Computed values

Calculations on a neutral Ir monovacancy in Ir1 Pd1 Pt6 (space group P4/mmm) (periodic cell with 32 atoms) with SCAN yield a density of states within about 0.4 eV of the Fermi level of 1.340 states/eV per atom.
Calculations on the (110) surface of CsIF (space group I4/mmm) (9.3 Å film) with mBEEF yield an ionization potential of 5.78 eV.
Calculations on a (110)-oriented surface of Hf2 Sc8 Zr1 (space group P-1) (8.6-Å-thick slab) with HISS yield a calculated band gap of 0.00 eV.
Calculations on Pb substituting for Ir in RhIrB2O6 (space group R-3) (1 in 4) with r²SCAN yield a substitution energy of 0.28 eV.
With GGA-PBEsol, we obtain for a (100)-oriented surface of Ac4 Cl5 Co1 (space group Immm) (8.0-Å-thick slab) a density of states within about 0.2 eV of the Fermi level of 0.505 states/eV per atom.
With SevenNet-l3i5 (machine-learned potential), we obtain for Al3 Co3 Ga1 (space group R-3m) an energy of formation of -0.54 eV per atom.
With r²SCAN, we obtain for a (100) surface slab of Co3 Si1 (around 8 angstroms thick, outermost cobalt swapped out for nickel) a density of states within about 0.2 eV of the Fermi level of 0.770 states/eV per atom, a spin polarisation near the Fermi level of -56.50 % and a largest spin moment on one atom of 1.664 μB.
With SevenNet-0 (machine-learned potential), we obtain for Ag6 Al1 (space group R-3) a volume of 17.6 Å³ per atom.
With HSE, we obtain for Cu1 Ge4 Pt3 Y2 (space group P-4m2) a density of states within about 0.4 eV of the Fermi level of 0.333 states/eV per atom.
With r²SCAN, we obtain for a (001)-oriented surface of Au5 Cu2 (space group C2/c) (10.9-Å-thick slab) (remark: doubtful: the cells may differ in a second way, such as a distortion that only some of them made, so their differences needn't come from the stated change) a surface energy of 1.02 J/m².
Calculations on Si substituting for C (next to 4 Hf, 1 Nb and 1 Ta) in ordered HfTa0.5Nb0.5C2 (space group I4/mmm) (1 out of 16) with MACE-MPA-0 (machine-learned potential) yield a substitution energy of 3.63 eV.
With r²SCAN+rVV10, we obtain for a neutral Se vacancy (site 4 of 4) in TiSnPt2Se8 (space group C2/m) (24-atom cell) a mean outward shift of the defect site's first shell of neighbours of 0.045 Å and a largest shift of a host atom of 0.333 Å.
With PBEsol+D3(BJ), we obtain for a (100)-oriented surface of Al6 P5 Sb1 (space group C2) (17.7-Å-thick slab) an electron affinity of 4.54 eV.
Calculations on Sn substituting for Ge in kesterite-type Ag2ZnGeSe4 (1 out of 5) with HSE (remark: doubtful: it includes the strain energy of another functional's geometry) yield a substitution energy of -0.25 eV.
With HSE, we obtain for Bi substituting for Hg (site 2 of 3) in ordered Cd0.2Hg0.6Zn0.2Te (space group C2) (1 out of 9) a calculated widest gap near the Fermi level of 0.868 eV and a calculated gap between filled and empty levels of 0.000 eV.
Calculations on a (110)-oriented surface of Pt (space group I4/mmm) (11.9-Å-thick slab) with GGA-PBEsol yield a density of states within about 0.2 eV of the Fermi level of 1.158 states/eV per atom.
With r²SCAN, we obtain for a neutral O monovacancy (6-fold site) in Ba6 Hf1 O8 (space group Fm-3m) (30-atom cell, μi = μi(pure element)) a defect formation energy of 6.85 eV.
Calculations on Zn substituting for Pt in Ni1 Pt1 Rh1 W1 (space group I-4m2) (1 out of 8) with GGA-PBEsol yield a substitution energy of 0.90 eV.
With r²SCAN, we obtain for Ca substituting for Sr in SrPd2Al (space group R-3m) (1 in 8) a lattice constant a of 4.343 Å, a lattice constant c of 16.09 Å, a mean distance from the doped site to its 14 nearest neighbours of 3.417 Å and a change in volume per atom of -1.015 %.
Calculations on a (010)-oriented surface of Cr1 V1 (space group Cmmm) (10.4-Å-thick slab) with DFT-LDA yield a density of states within about 0.2 eV of the Fermi level of 0.987 states/eV per atom.
With HISS, we obtain for a (110)-oriented surface of half-Heusler ZrRuSb (6.6-Å-thick slab) a work function of 3.88 eV.
Calculations on a (110)-oriented surface of Ag8 Sc1 (space group I4/mmm) (12.2-Å-thick slab) with HSE (remark: doubtful: it includes the strain energy of another functional's geometry) yield a surface energy of 0.77 J/m².
Calculations on Sb substituting for Hf in Hf2 S1 (space group P6_3/mmc) (1 out of 16) with r²SCAN yield a density of states within about 0.4 eV of the Fermi level of 0.438 states/eV per atom.
With GGA-PBEsol, we obtain for a (100)-oriented surface of Pb4 S5 Sn1 (space group C2/m) (12.0-Å-thick slab) an ionization potential of 4.62 eV.